Calculated properties

With DFT (r2SCAN), we obtain for an O atom (bonded to 1 In and 2 Ga; 2.93 Å from the defect) at interstitial H (charge +1; as a hydroxyl; nearest metals In at 2.3 Å, Ga at 2.4 Å, In at 2.5 Å, Ga at 2.6 Å and Ga at 2.9 Å) in amorphous InGaZnO$_{4}$ (remark: not checked against measurements; a learned potential made the glass; without the cell's charged background, about 0.2 eV higher per unit of positive charge; with the core hole its sign may differ) an initial-state contribution to the O 1s binding energy shift from the average over O atoms in the defect-free film of -0.06 eV and an O 1s binding energy shift in the initial-state approximation, relative to the same atom without the defect of 0.04 eV.